compound	symmetry	functional	net moment [μB/atom]
VCrAl2GaSiO12	P-1	DFT (r2SCAN)	0.0
SnHf2N4	Imma	DFT (r2SCAN)	0.0
Pd2PtSi	Pnma	DFT (r2SCAN)	0.0
CdK2GeSe4	I-42m	r2SCAN+rVV10	0.0
Sc4Zr11GeS30	C2/m	DFT (r2SCAN)	0.0
Pt2SrBaO6	P21/c	DFT (r2SCAN)	0.0
In2AsSe	P-3m1	r2SCAN+rVV10	0.0
strontium scandate (SrSc2O4)	Fd-3m	DFT (r2SCAN)	0.0